Simulation summary

crystal	system	method	remark	Maxwellian electron-impact ionization rate coefficient at Te = 2 eV [m³/s]	Maxwellian electron-impact ionization rate coefficient at Te = 3 eV [m³/s]	Maxwellian electron-impact ionization rate coefficient at Te = 5 eV [m³/s]	Maxwellian electron-impact ionization rate coefficient at Te = 10 eV [m³/s]
gaseous RhS2	name: rhodium disulfide	binary-encounter-Bethe (BEB) theory on G0W0 levels//ωB97X-D3(BJ)	not checked against measurements; a ground state's spin is unsure; a species has a lower, rearranged form	7.4e-16	5e-15	2.7e-14	1.2e-13
gaseous GaH(NEtMe)	name: (ethylmethylamido)hydridogallium	binary-encounter-Bethe (BEB) theory on G0W0 levels//ωB97X-D3(BJ)	not checked against measurements	7.2e-16	4.5e-15	2.4e-14	1.1e-13
gaseous SiMe2F2	name: difluorodimethylsilane	binary-encounter-Bethe (BEB) theory on G0W0 levels//ωB97X-D3(BJ)	not checked against measurements	7.2e-17	9.2e-16	8.5e-15	5.7e-14
gaseous SnH2Et2	name: diethyldihydridotin	binary-encounter-Bethe (BEB) theory on G0W0 levels//ωB97X-D3(BJ)	not checked against measurements	4.4e-16	3.7e-15	2.5e-14	1.3e-13